Calculated properties

CuAu-I ordered InGaAs2 (#115), vacancy on the indium sublattice neighboring a tellurium substitutional on arsenic (V_In–Te_As), long-range-ordered alloy / r2SCAN meta-GGA / lowest energy found at a separation of 4.8 Å relative to the nearest-neighbor pair (charge state -2) 0.55 eV / lowest energy found at a separation of 4.91 Å relative to the nearest-neighbor pair (charge state -2) 0.55 eV
rhombohedral Sn3TeSe8 (#166), fluorine substitutional on selenium (F_Se), Wyckoff position 18h (0.16, 0.84, 0.08) / HSE06 hybrid DFT / donor level (+/0) above Ev 0.29 eV / donor level (+/0) below Ec 0.01 eV
monoclinic Mg2VO3(PO4) (#8), neutral vacancy on the magnesium sublattice (v_Mg), Mg-rich / r2SCAN meta-GGA / E_f 10.14 eV
HoOs2Si2 (I4/mmm), (101) surface, ending in Os over Si / r2SCAN meta-GGA / vacuum work function 4.85 eV
orthorhombic BaAu3In3 (#59) / r2SCAN meta-GGA / enthalpy of formation -0.58 eV atom⁻¹
Y2AgCuO4 (P-6m2), (10-10) surface, ending in CuO2 over 2 Y, from the bulk band edges / r2SCAN meta-GGA / ionization potential 4.99 eV
monoclinic Cu2SiS3(010), terminated by S over CuSiS, from the bulk band edges / HSE06 hybrid DFT / ionization potential 5.99 eV
NiAs-type IrSn(10-11), terminated by a half layer of Ir over Sn / r2SCAN meta-GGA / surface energy 1.62 J m-2
tetragonal Ag2BeSnS4(001) (#121), terminated by a half layer of Ag over 2 S / r2SCAN meta-GGA / half the trace of the surface stress tensor (tensile positive) -0.9 N/m
half-Heusler ZrRhBi(111), terminated by Zr over Rh, from the bulk band edges / r2SCAN meta-GGA / CBM depth below vacuum 2.46 eV
orthorhombic Ta2P(010) (#58), terminated by Ta over TaP / r2SCAN meta-GGA / surface energy 2.44 J m-2
orthorhombic In4AsP3 (#38), silicon substitutional on phosphorus (Si_P), 2b site (0.5, 0, 0.37), under growth conditions most favorable to the defect / r2SCAN+rVV10 with HSE06 band edges / defect formation energy at mid-gap 0.94 eV
Ba3(VO)2(PO4)4 (P-1), O vacancy, site 2i at 0.47 0.02 0.19 / r2SCAN with HSE06 band edges (remark: further charges may be stable) / double donor level (2+/+) above Ev 1.70 eV / double donor level (2+/+) below Ec 1.51 eV
orthorhombic TcAl6(110) (#63), terminated by Al over 2 Al / r2SCAN meta-GGA / outward relaxation of surface Al atoms relative to the slab center -0.35 angstrom
tetragonal MnCoAl2(110) (#123), terminated by a half layer of Al over MnCo / r2SCAN meta-GGA / vacuum work function 4.13 eV
monoclinic MnTa2Se6(20-1) (#12), terminated by Se over 2 Se / r2SCAN+rVV10 / magnetization integrated within the sphere around each topmost Mn atom 3.37 Bohr magnetons
C18H30CdN4O6S2 (P-1), (111) surface, ending in 2 H over OH (out of OH2), H (out of OH2) and C, from the bulk band edges / r2SCAN+rVV10 / ionization potential 5.84 eV
orthorhombic potassium tetrathioarsenate (K3AsS4) (#62), (011) facet, terminated by S over KS, from the bulk band edges / r2SCAN+rVV10 / CBM depth below vacuum 2.82 eV
monoclinic zirconium triselenide (ZrSe3) (#11) / r2SCAN+rVV10 / overall nucleus-to-nucleus thickness of the 2D sheet 6.21 angstrom / d_interlayer (bulk) 9.41 angstrom / shortest interatomic distance between layers 3.88 angstrom
silicon(IV) oxide (SiO2), neutral vacancy on the oxygen sublattice (V_O), α-quartz, charge state 0 / CCSD(T) embedded in RPA+ (remark: this method missed its lab check) / E_form vs. ½ O2(g) 5.93 eV
diamond cubic elemental silicon (#227), chlorine interstitial neighboring a selenium substitutional (Cl_i–Se_Si) / HSE06 hybrid DFT / donor level (+/0) above Ev 1.08 eV / donor level (+/0) below Ec 0.07 eV
GaP, He migration by the interstitial mechanism, zinc-blende, charge 0 / CCSD(T) embedded in RPA+ (remark: The region's orbitals weren't clearly set apart from the rest in both structures, so the two regions may not be alike) / three-dimensional diffusion barrier 0.78 eV
WC-type niobium(III) nitride (#187), isolated Ir impurity / r2SCAN meta-GGA (remark: it replaces Nb; with a chemical potential of -1.63 eV for the replaced atom) / solution enthalpy referenced to the pure solute element 3.16 eV
monoclinic vanadia (V2O5) (#9), silicon substitutional on vanadium (Si_V), on the 4a site, fractional coordinates 0, 0.13, 0 / r2SCAN with HSE06 band edges / zero-phonon line (ZPL) for electron capture at q = 0 2.24 eV / Franck-Condon shift dFC for capture of an electron by a center of charge 0 1.12 eV / mean energy of the phonons coupled to electron capture by a center of charge 0 64 meV / lower-bound Huang-Rhys factor for capture of an electron by the defect with charge 0 17.5 / classical electron capture barrier for charge state 0 0.28 eV / photoluminescence peak energy for radiative recombination of a conduction-band electron with the defect in charge state 0 1.12 eV
tetragonal WMo2O6(110) (#136), terminated by O over 2 O / r2SCAN+U / surface energy 1.37 J m-2
tetragonal Ag6SiO4(SO4) (#141), (101) facet, terminated by O over 2 Ag, 2 O and SiO / r2SCAN meta-GGA / vacuum work function 5.33 eV
wurtzite GaN (P63mc), Ge on Ga's site next to Zn on Ga's site / HSE06 hybrid DFT (remark: shallow levels aren't counted) / equilibrium charge state over the whole gap 0 e
tetragonal Sc2NiAl8(001) (#123), terminated by ScAl over 2 Al and, on the other side, terminated by 2 Al over ScAl / r2SCAN meta-GGA / avg. surface energy γs 1.39 J m-2 / mean tensile surface stress averaged over in-plane directions 1.9 N/m
tetragonal Fe2TeSe (#99) / HSE06 hybrid DFT / computed bandgap in the monolayer limit 1.08 eV
wurtzite ZnO (P63mc), Sn on Zn's site / PBE0 (remark: at or just beyond a band edge in HSE06) / donor level (+/0) above Ev 2.96 eV / donor level (+/0) below Ec 0.25 eV
tetragonal Cu2ZnGeTe4 (#82), diffusion of interstitial copper, path: the easiest / r2SCAN+rVV10 on a learned potential's paths / diffusion energy barrier 0.17 eV
Y7ScO12 (C2/c), (21-1) surface, ending in 3 O over 2 O / r2SCAN meta-GGA / computed Eg(surface) 3.72 eV